First-principles data

Task: estimate the RPBE result for TlGaTi2S6 (space group Pmm2) (remark: doubtful: the gap is so narrow that the bands may be inverted).
Answer: hole mass (harmonic mean over directions) 0.693 m_e

Q: What does optB88-vdW give for Na6SiTe (space group P-6m2) (remark: doubtful: the cell isn't fully relaxed)?
A: The volume is 28.6 Å³ per atom.

Task: estimate the PBE result for SnGe₄ (space group R3m, #160) (+2.4% biaxial strain in the (010) plane).
Answer: volume 27.2 Å³ per atom

Q: What does LAK give for AgAl (space group R-3m, #166)?
A: The density of states within about 0.2 eV of the Fermi level is 0.310 states/eV per atom.